Li5MnPt6 (Immm, no. 71) by PBEsol (remark: not the ground state) => magnetic moment 0.32 μB/atom
PuPd2Si2 (I4/mmm) by LDA (VWN) => magnetic moment 0.00 μB/atom
MnNi7 (R-3m) by r2SCAN => magnetic moment 0.52 μB/atom
SrFeAlSe4 (P4/nbm, no. 125), pressure: 1 GPa by HSE06 => magnetic moment 0.71 μB/atom